{"compound": "zirconium niobium oxide (ZrNbO4)", "space_group": "P21, #4", "method": "MACE-MPA-0 (machine-learned potential)", "V/N [Å^3/atom]": 11.6}
{"compound": "gallium aluminum nitride (GaAl2N3)", "space_group": "P3m1, #156", "method": "r²SCAN+D3(BJ)", "remark": "doubtful", "reciprocal of the direction-averaged inverse hole effective mass [m_e]": 0.586}
{"compound": "tungsten molybdenum sulfide (WMo3S8)", "space_group": "P-6m2, #187", "method": "GFN1-xTB (tight binding)", "remark": "doubtful: it relaxed to a cell whose proportions differ from the given one's by over 8%", "computed Eg^dir [eV]": 0.885}
{"compound": "nickel bismuth platinum oxide (Ni3Bi2PtO8)", "space_group": "P-1, #2", "method": "PBE+U", "magnetic moment per atom [μ_B/atom]": 0.14}
{"compound": "BaBiMnP", "space_group": "I4/mmm, #139", "method": "DFT (r2SCAN)", "remark": "doubtful: it includes the strain energy of another functional's geometry", "E_f [eV atom⁻¹]": -0.88}
{"compound": "tin lead silicide (Sn2PbSi5)", "space_group": "Cmm2, #35", "method": "PET-OMat-S (machine-learned potential)", "V/N [Å^3/atom]": 26.2}
{"compound": "Ge2S5Sb2", "system": "two-dimensional (2D) nanosheet", "method": "PET-OMAD-S (machine-learned potential)", "average two-dimensional elastic modulus E2D [N/m]": 96.35}
{"compound": "TiMoS2Se2", "space_group": "P3m1", "system": "+1.5% uniaxial strain along [11-20]", "method": "PBE+D3(BJ)", "average lateral strain [%]": -0.329}
{"compound": "sodium zinc oxide (Na2Zn2O3)", "space_group": "P21/c, #14", "system": "(100) plane strained biaxially by -3.6%", "method": "DFT (r2SCAN)", "length of lattice vector a [Å]": 5.832, "lattice constant b [Å]": 5.664, "unit cell dimension c [Å]": 5.711, "mass density [g/cm^3]": 4.363, "average distance from each atom to its closest neighbor [Å]": 2.018, "minimum distance from Zn to its nearest neighbors [Å]": 1.923}
{"compound": "rubidium sodium gadolinium chloride (Rb2NaGdCl6)", "space_group": "Fm-3m, #225", "method": "PBE+U", "E_f [eV atom⁻¹]": -2.48}
{"compound": "Hf3Ti2Ga3 intermetallic", "space_group": "P63/mcm, #193", "system": "(0001) plane strained biaxially by +2.4%", "method": "DFT (r2SCAN)", "length of lattice vector a [Å]": 8.010, "unit cell dimension c [Å]": 5.378, "mass density [g/cm^3]": 9.340, "average distance from each atom to its closest neighbor [Å]": 2.757, "minimum distance from Ti to its nearest neighbors [Å]": 2.689, "distance from Ti to its farthest first-shell neighbor [Å]": 2.798}
{"compound": "indium gallium antimonide (InGaSb2)", "space_group": "P3m1, #156", "system": "(0001) plane strained biaxially by +1%", "method": "rSCAN", "strain energy [meV per atom]": 1.918, "mean in-plane stress σ∥ (positive = tensile) [GPa]": 0.996}